hexagonal AlNiLu [P$\bar{6}$2m] (after r2SCAN structural relaxation) was studied in HSE06, where its ballistic conductance per unit area across the (0001) plane equals 0.780 ×10¹⁵ S/m², its ballistic conductance per unit area across the (10$\bar{1}$0) plane equals 0.439 ×10¹⁵ S/m², its ballistic conductance per unit area across the (11$\bar{2}$0) plane equals 0.445 ×10¹⁵ S/m² and its ballistic conductance per unit area across the (10$\bar{1}$1) plane equals 0.769 ×10¹⁵ S/m². C11b PdZr$_2$ (after r2SCAN structural relaxation) was studied in r2SCAN, where its ballistic conductance per unit area across the (001) plane equals 0.547 ×10¹⁵ S/m², its ballistic conductance per unit area across the (100) plane equals 0.609 ×10¹⁵ S/m², its ballistic conductance per unit area across the (110) plane equals 0.595 ×10¹⁵ S/m², its ballistic conductance per unit area across the (101) plane equals 0.604 ×10¹⁵ S/m² and its ballistic conductance per unit area across the (111) plane equals 0.594 ×10¹⁵ S/m². tetragonal BiLa$_2$N [P4/nmm] (after r2SCAN structural relaxation) was studied in LAK (remark: without dispersion, so weakly bound layers or chains may lie too far apart; its Fermi surface is small, so slight doping could change this greatly; it has a gap, or nearly one, in some functional, so may be no metal), where its ballistic conductance per unit area across the (001) plane equals 0.0112 ×10¹⁵ S/m², its ballistic conductance per unit area across the (100) plane equals 0.0131 ×10¹⁵ S/m², its ballistic conductance per unit area across the (110) plane equals 0.0141 ×10¹⁵ S/m², its ballistic conductance per unit area across the (101) plane equals 0.0142 ×10¹⁵ S/m² and its ballistic conductance per unit area across the (111) plane equals 0.0148 ×10¹⁵ S/m². cubic SnCuNi$_2$ [Fm$\bar{3}$m] (after r2SCAN structural relaxation) was studied in LAK (remark: the lattice has imaginary phonons at 295 K in one or more functionals), where its ballistic conductance per unit area across the (001) plane equals 1.06 ×10¹⁵ S/m², its ballistic conductance per unit area across the (110) plane equals 1.04 ×10¹⁵ S/m² and its ballistic conductance per unit area across the (111) plane equals 1.07 ×10¹⁵ S/m². Within LAK, MoRhP [Pnma] (r2SCAN structure, axes b < a < c) is found to have a ballistic conductance per unit area across the (111) plane of 0.292 ×10¹⁵ S/m². cubic AlRhLi$_2$ [F$\bar{4}$3m] was studied in PBEsol (remark: not checked against measurements), where its ballistic conductance per unit area across the (001) plane equals 0.813 ×10¹⁵ S/m², its ballistic conductance per unit area across the (110) plane equals 0.770 ×10¹⁵ S/m², its ballistic conductance per unit area across the (111) plane equals 0.775 ×10¹⁵ S/m² and its ⟨G/A⟩ in the ballistic limit, averaged over all plane normals equals 0.790 ×10¹⁵ S/m². Within r2SCAN+SOC, L12 zirconium trialuminide [Pm$\bar{3}$m] (remark: not checked against measurements) is found to have a ballistic conductance per unit area across the (001) plane of 0.771 ×10¹⁵ S/m², a ballistic conductance per unit area across the (110) plane of 0.768 ×10¹⁵ S/m², a ballistic conductance per unit area across the (111) plane of 0.761 ×10¹⁵ S/m² and a ⟨G/A⟩ in the ballistic limit, averaged over all plane normals of 0.770 ×10¹⁵ S/m². Within r2SCAN, C15 ZrMo2 [Fd-3m] (r2SCAN structure) is found to have a ballistic conductance per unit area across the (001) plane of 0.621 ×10¹⁵ S/m², a ballistic conductance per unit area across the (110) plane of 0.627 ×10¹⁵ S/m² and a ballistic conductance per unit area across the (111) plane of 0.610 ×10¹⁵ S/m². Within RPBE, Al3Ir [P63/mmc] (remark: not checked against measurements; the lattice has imaginary phonons at 295 K in one or more functionals) is found to have a ballistic conductance per unit area across the (0001) plane of 0.385 ×10¹⁵ S/m², a ballistic conductance per unit area across the (10$\bar{1}$0) plane of 0.257 ×10¹⁵ S/m², a ballistic conductance per unit area across the (11$\bar{2}$0) plane of 0.262 ×10¹⁵ S/m², a ballistic conductance per unit area across the (10$\bar{1}$1) plane of 0.291 ×10¹⁵ S/m² and a ⟨G/A⟩ in the ballistic limit, averaged over all plane normals of 0.305 ×10¹⁵ S/m². D024 Pd$_3$Zr (after r2SCAN structural relaxation) was studied in r2SCAN+SOC, where its ballistic conductance per unit area across the (0001) plane equals 0.282 ×10¹⁵ S/m², its ballistic conductance per unit area across the (10$\bar{1}$0) plane equals 0.199 ×10¹⁵ S/m², its ballistic conductance per unit area across the (11$\bar{2}$0) plane equals 0.196 ×10¹⁵ S/m² and its ballistic conductance per unit area across the (10$\bar{1}$1) plane equals 0.210 ×10¹⁵ S/m². YPd2Al [P63/mmc] (r2SCAN structure) was studied in r2SCAN+SOC, where its ballistic conductance per unit area across the (0001) plane equals 0.496 ×10¹⁵ S/m², its ballistic conductance per unit area across the (10$\bar{1}$0) plane equals 0.684 ×10¹⁵ S/m², its ballistic conductance per unit area across the (11$\bar{2}$0) plane equals 0.663 ×10¹⁵ S/m² and its ballistic conductance per unit area across the (10$\bar{1}$1) plane equals 0.672 ×10¹⁵ S/m². half-Heusler PdMgSb was studied in LAK (remark: not checked against measurements), where its ballistic conductance per unit area across the (001) plane equals 0.650 ×10¹⁵ S/m², its ballistic conductance per unit area across the (110) plane equals 0.639 ×10¹⁵ S/m², its ballistic conductance per unit area across the (111) plane equals 0.674 ×10¹⁵ S/m² and its ⟨G/A⟩ in the ballistic limit, averaged over all plane normals equals 0.655 ×10¹⁵ S/m². Within r2SCAN, hexagonal PbPt [P6$_3$/mmc] (after r2SCAN structural relaxation) is found to have a ballistic conductance per unit area across the (0001) plane of 0.588 ×10¹⁵ S/m², a ballistic conductance per unit area across the (10$\bar{1}$0) plane of 0.818 ×10¹⁵ S/m², a ballistic conductance per unit area across the (11$\bar{2}$0) plane of 0.812 ×10¹⁵ S/m² and a ballistic conductance per unit area across the (10$\bar{1}$1) plane of 0.739 ×10¹⁵ S/m². Within HSE06, heazlewoodite-type trinickel diselenide (after r2SCAN structural relaxation) is found to have a ballistic conductance per unit area across the (0001) plane of 0.418 ×10¹⁵ S/m², a ballistic conductance per unit area across the (10$\bar{1}$0) plane of 0.466 ×10¹⁵ S/m², a ballistic conductance per unit area across the (11$\bar{2}$0) plane of 0.462 ×10¹⁵ S/m² and a ballistic conductance per unit area across the (10$\bar{1}$1) plane of 0.469 ×10¹⁵ S/m². Within HSE06, cubic Al$_2$IrLi [Fm$\bar{3}$m] (remark: not checked against measurements) is found to have a ballistic conductance per unit area across the (001) plane of 0.893 ×10¹⁵ S/m², a ballistic conductance per unit area across the (110) plane of 0.883 ×10¹⁵ S/m², a ballistic conductance per unit area across the (111) plane of 0.876 ×10¹⁵ S/m² and a ⟨G/A⟩ in the ballistic limit, averaged over all plane normals of 0.887 ×10¹⁵ S/m². cubic InCu$_4$Y [F$\bar{4}$3m] (after r2SCAN structural relaxation) was studied in r2SCAN (remark: its Fermi surface is small, so slight doping could change this greatly), where its ballistic conductance per unit area across the (001) plane equals 0.0284 ×10¹⁵ S/m², its ballistic conductance per unit area across the (110) plane equals 0.0296 ×10¹⁵ S/m² and its ballistic conductance per unit area across the (111) plane equals 0.0298 ×10¹⁵ S/m².